WZrBa₂O₆ (space group No. 139)
functional: r2SCAN+U
abs(CQ) for Zr: 11.8 MHz
highest Zr NQR frequency: 3.53 MHz
main component Vzz of the EFG tensor at W: -16.2 ×10²¹ V/m²
EFG asymmetry (W): 0.00

Ta₅TiC₄ (space group No. 12)
functional: r2SCAN
average QTAIM atomic volume of Ti: 7.8 Å^3
average QTAIM atomic volume of Ta: 14.6 Å^3
average QTAIM atomic volume of C: 11.4 Å^3

Pu₂K₂Cl₇ (space group No. 65)
functional: r2SCAN+rVV10
Fermi-level density of states g(EF) in the presence of SOC: 0.79 per eV per atom

C₄H₄CaO₆ (space group No. 15)
functional: r2SCAN+rVV10
H 1s orbital occupancy per atom: 0.5
mean energy of the filled hydrogen 1s states measured from the valence band edge: -5.93 eV
C 2p orbital occupancy per atom: 2.2
mean energy of the filled carbon 2p states measured from the valence band edge: -5.77 eV
O 2p orbital occupancy per atom: 4.8
mean energy of the filled oxygen 2p states measured from the valence band edge: -3.27 eV

Nb6Mn5Ru (space group Immm)
functional: r2SCAN
Nb 4d orbital occupancy per atom: 4.2
DOS-weighted average of E − EF over occupied Nb 4d states: -3.03 eV
Mn 3d orbital occupancy per atom: 5.9
DOS-weighted average of E − EF over occupied Mn 3d states: -2.07 eV
Ru 4d orbital occupancy per atom: 7.2
DOS-weighted average of E − EF over occupied Ru 4d states: -3.60 eV

LaCoGa (space group P21/c)
functional: r2SCAN
C46: -6.4 GPa

aragonite-type SrCO₃
functional: HSE06
calculated minimum direct energy gap: 6.47 eV
calculated band gap with SOC: 6.45 eV

YZrRh (space group Pmmn)
functional: r2SCAN
electronic density of states at the Fermi level N(EF): 0.74 per eV per atom

AlAuPdZr (space group No. 186)
functional: r2SCAN
average QTAIM atomic volume of Zr: 14.1 Å^3
average QTAIM atomic volume of Pd: 22.4 Å^3
average QTAIM atomic volume of Au: 25.7 Å^3
average QTAIM atomic volume of Al: 8.6 Å^3

Cu₃BiO₆ (space group No. 65)
functional: r2SCAN
absolute local spin moment on O including SOC: 0.33 μ_B
net spin magnetic moment including spin–orbit interaction: 4.00 μB per formula unit

CuNiAuO4 (space group Imma)
functional: r2SCAN+U
C44: 61.8 GPa
C55: 44.3 GPa
C66: 33.8 GPa

PaGaHgO₅ (space group No. 15)
functional: r2SCAN
Pa 6d orbital occupancy per atom: 1.6
mean energy of the filled protactinium 6d states measured from the valence band edge: -2.99 eV
Pa 5f orbital occupancy per atom: 1.5
mean energy of the filled protactinium 5f states measured from the valence band edge: -1.75 eV
O 2p orbital occupancy per atom: 4.8
mean energy of the filled oxygen 2p states measured from the valence band edge: -2.03 eV

Pa₂AcLaO₈ (space group No. 119)
functional: r2SCAN
main component Vzz of the EFG tensor at La: 7.14 ×10²¹ V/m²
EFG asymmetry (La): 0.00
abs(CQ) for La: 35.6 MHz
highest La NQR frequency: 7.62 MHz
main component Vzz of the EFG tensor at Ac: 15.4 ×10²¹ V/m²
EFG asymmetry (Ac): 0.00

AlCo₃Zr₂ (space group No. 194)
functional: r2SCAN
ΘCW: 92 K

Zn₆AuPt₅ (space group No. 65)
functional: r2SCAN
Pt 5d orbital occupancy per atom: 9.3
DOS-weighted average of E − EF over occupied Pt 5d states: -3.52 eV
Au 5d orbital occupancy per atom: 9.7
DOS-weighted average of E − EF over occupied Au 5d states: -5.41 eV
Zn 3d orbital occupancy per atom: 10
DOS-weighted average of E − EF over occupied Zn 3d states: -7.61 eV

Li3ScTi2S6 (space group P-1)
functional: r2SCAN
m*h (12° off [011̄]): 1.8 m₀
m*h (11° off [011]): 5.4 m₀
hole effective mass at 10° from the normal to the bc plane: 12 m₀